| Formula | Case | Theory | Remark | Result |
|---|---|---|---|---|
| amorphous In-Ga-O with In:Ga = 3:1 | O atom (neighbours Ga at 1.84 Å (which has 4 O), In at 2.11 Å (5 O), In at 2.21 Å (6 O); 2.57 Å from the defect) at an O vacancy (charge 0; the missing O was bonded to 2 In and 2 Ga; nearest metals Ga at 1.8 Å, In at 1.9 Å, Ga at 2.2 Å, In at 2.7 Å and Ga at 3.3 Å) | HSE06 ΔSCF on r²SCAN geometries | not checked against measurements; a learned potential made the glass; it may ionize in a larger cell | E<sub>B</sub>(O 1s) − ⟨E<sub>B</sub>(O 1s, defect-free film)⟩ 0.10 eV |
| wurtzite zinc(II) oxide | gallium-for-zinc substitution paired with a sodium-for-zinc substitution, charge 0, atom: O with 1 Ga at 1.83 Å, 2 Zn at 1.97 to 1.98 Å and 1 Na at 2.21 Å, 1.8 Å from the defect | HSE06 ΔSCF on r²SCAN geometries | such values missed their lab check | O 1s core-level shift (CLS) referenced to the ideal bulk crystal 0.18 eV |